SevenNet-l3i5 (machine-learned potential) run on CaIn2Ni2 in I4/mmm finished: C44 = 17.74 GPa, VRH Poisson's ratio = 0.395, speed of sound (longitudinal, polycrystalline) = 4.018 km/s, aggregate shear-wave velocity V_S = 1.673 km/s, Debye temperature (elastic) = 206.5 K
PET-OMAD-S (machine-learned potential) run on AuIn3Zr4 in P4/mmm finished: C44 = 78.30 GPa, VRH Poisson's ratio = 0.305, speed of sound (longitudinal, polycrystalline) = 4.236 km/s, aggregate shear-wave velocity V_S = 2.245 km/s, Debye temperature (elastic) = 272.4 K
SevenNet-0 (machine-learned potential) run on Cu2NiRu in R3m finished: C44 = 39.75 GPa, VRH Poisson's ratio = 0.395, speed of sound (longitudinal, polycrystalline) = 4.749 km/s, aggregate shear-wave velocity V_S = 1.975 km/s, Debye temperature (elastic) = 288.7 K
PET-OMAD-S (machine-learned potential) run on RhSnSr in P4/nmm finished: C44 = 22.09 GPa, VRH Poisson's ratio = 0.281, speed of sound (longitudinal, polycrystalline) = 3.420 km/s, aggregate shear-wave velocity V_S = 1.888 km/s, Debye temperature (elastic) = 214.0 K
MACE-MPA-0 (machine-learned potential) run on AgNiPt4 in P4/mmm finished: C44 = 72.29 GPa, VRH Poisson's ratio = 0.353, speed of sound (longitudinal, polycrystalline) = 4.076 km/s, aggregate shear-wave velocity V_S = 1.943 km/s, Debye temperature (elastic) = 262.4 K
PET-MAD-S 1.6 (machine-learned potential) run on MgAgCu2 in I4/mmm finished: C44 = 71.33 GPa, VRH Poisson's ratio = 0.292, speed of sound (longitudinal, polycrystalline) = 4.499 km/s, aggregate shear-wave velocity V_S = 2.438 km/s, Debye temperature (elastic) = 332.4 K
MACE-MPA-0 (machine-learned potential) run on NNp2Sb in R-3m finished: C44 = 50.79 GPa, VRH Poisson's ratio = 0.365, speed of sound (longitudinal, polycrystalline) = 3.063 km/s, aggregate shear-wave velocity V_S = 1.411 km/s, Debye temperature (elastic) = 173.9 K
MACE-MPA-0 (machine-learned potential) run on Cd5S4Se in R-3m finished: C44 = 30.52 GPa, VRH Poisson's ratio = 0.311, speed of sound (longitudinal, polycrystalline) = 4.234 km/s, aggregate shear-wave velocity V_S = 2.219 km/s, Debye temperature (elastic) = 266.0 K